Computed values

r2SCAN meta-GGA predicts that monoclinic Ca1 Pr2 Y1 Zn2 (P2_1/m) (remark: 4f moments left out) has a net magnetic moment μ of 0.0 μ_B/atom.
r2SCAN meta-GGA predicts that triclinic Au1 O8 Ta3 (P-1) has a net magnetic moment μ of 0.0 μ_B/atom.
r2SCAN+rVV10 predicts that NaSnBi3 (R3m) has a net magnetic moment μ of 0.0 μ_B/atom.
r2SCAN+D4 predicts that orthorhombic Lu1 Te3 (Cmcm) has a net magnetic moment μ of 0.0 μ_B/atom.